First-principles data

formula; space group; case; theory; remark; result
Cu4 Pt1; No. 139; (110) facet, film thickness 7.7 Å; SG4; -; E_vac − EF 4.85 eV
Cd3 S4 Sn1; No. 121; -; PBEsol; -; mean atomic volume 26.5 Å3/atom
Al1 As1 Ga7 P7; No. 8; Ge_P (site 1 of 7), 1 out of 14; MACE-MPA-0+D3(BJ) (machine-learned potential); -; substitution energy 1.21 eV
Ge1 Ta2; No. 140; (101) facet, film thickness 10.0 Å; PBEsol; -; specific surface energy 2.34 J/m²
As1 Cd1 Ge1 P1; No. 24; -; PET-OMAD-S (machine-learned potential); -; formation enthalpy -0.07 eV per atom
Al2 Ga2 N1 P3; No. 160; neutral V_P (next to 1 Al and 3 Ga), 32 atoms per supercell, pure elements as reference; HSE06; doubtful: it includes the strain energy of another functional's geometry; E_form 3.35 eV
Mg3NiO4; Pm-3m; Bi substituting for Ni, 1 in 8; PBEsol; -; "total spin moment per cell 1.096 μ_B; highest spin moment of any atom 1.252 μ_B"
C1 Si5; No. 10; neutral He_i, carbon-rich, 24 atoms/cell; PBEsol; -; E_form 1.18 eV
Ta4Ir4Al7Pb; C2/m; far pair; HSEsol; -; DOS within ~0.4 eV of EF 0.260 states/eV per atom
YBiO4; C2/c; (010) surface, 16.6 Å film; HSE06; -; "mean nearest-neighbour distance 2.049 angstrom; height difference between the highest and lowest nuclei in the film 15.96 angstrom; smallest interatomic separation 1.981 angstrom"
RaCd2As2; P-3m1; -; PET-MAD-S 1.6 (machine-learned potential); -; bulk modulus 45 GPa
As2 Fe4 Sc1; No. 136; (100) facet, film thickness 3.5 Å; HSE06; doubtful; E_vac − EF 4.35 eV
Hg2 O4 S1; No. 13; -; r²SCAN+D3(BJ); -; electron band mass 0.38 m_e
As1 Fe1 Sb1; No. 10; -; r2SCAN; -; mean atomic volume 17.5 Å3/atom
Ca4Sb2N; I4/mmm; (100) surface, 11.8 Å film; LDA; -; E_vac − EF 3.90 eV
As4 Cd1 Si2 Zn1; No. 82; -; r2SCAN; -; "elastic constant C33 103.5 GPa; elastic constant C44 54.31 GPa; Poisson's ratio (Hill) 0.262; polycrystalline longitudinal sound velocity 5.090 km/s; shear sound speed (polycrystalline) 2.891 km/s; elastic Debye temperature θD 337.9 K"